First-principles data

DFT-LDA gives BSb (F-43m) an arithmetic mean of the Voigt and Reuss shear moduli of 90.22 GPa, a VRH-averaged elastic modulus E of 213.0 GPa, a single-crystal elastic constant C11 of 201.8 GPa, a single-crystal elastic constant C12 of 65.57 GPa and a single-crystal elastic constant C44 of 108.9 GPa.

HSE06@PBE gives nitratine (NaNO3) (R-3c) (at 5 GPa) a calculated bandgap of 5.3 eV.